{"formula": "Pt3CuSn", "sg": "C2/c", "xc": "DFT-r2SCAN", "resistivity times mean free path along worst axis [×10⁻¹⁶ Ω m²]": 13.2}
{"formula": "AsBa2Pd6Si", "sg": "R-3m, no. 166", "xc": "DFT-r2SCAN", "resistivity times mean free path along worst axis [×10⁻¹⁶ Ω m²]": 32.0}